DFT results

Task: estimate the GGA-PBEsol result for InAlN2 (Cm) (+1.6% biaxial strain in the (001) plane).
Answer: lowest q = 0 optical phonon frequency ν_opt (minus sign if imaginary) 93.27 1/cm

Q: What does GGA-PBE give for FePt₂ (I4/mmm, #139)?
A: The lowest q = 0 optical phonon frequency ν_opt (minus sign if imaginary) is 83.89 1/cm.